Calculated properties

heavily doped SiGe (F-43m) with 3.7% substitution of Ge by C ([C] = 8.7×10²⁰ cm⁻³), ordered-alloy model without spin-orbit coupling, periodic arrangement of neutral dopant atoms, undoped bulk r2SCAN cell dimensions by HSE06 on r2SCAN geometries (remark: not checked against measurements; other states lie between the host-like edges) => calculated HOMO–LUMO gap of the doped supercell over the sampled k-points 0.684 eV